Task: estimate the PBE result for Sc4Ga3PN8 in Pm.
Answer: mean distance from the P site to its 2 nearest neighbours 1.713 Å